First-principles data

- the gas-phase dissociation Mo(NtBu)2(OH)2⁺ → Mo(NtBu)(OH)2 + NtBu⁺ (rearranged): ωB97M-V//ωB97X-D3(BJ) (remark: not checked against measurements; a ground state's spin is unsure) dissociation energy at 0 K 2.74 eV
- the gas-phase dissociation Ti(NCO)(OMe)3⁺ → Ti(NCO)(OMe)2 + OCH3⁺ (rearranged): ωB97M-V//ωB97X-D3(BJ) (remark: not checked against measurements) dissociation energy at 0 K 1.68 eV